[PBEsol] Si diffusion along the Σ19 (116)[1-10] symmetric tilt grain boundary in bcc W (remark: the same calculation in r2SCAN missed its lab check): segregation energy, E_seg, with respect to the most stable bulk site in W (negative for attraction) = -2.06 eV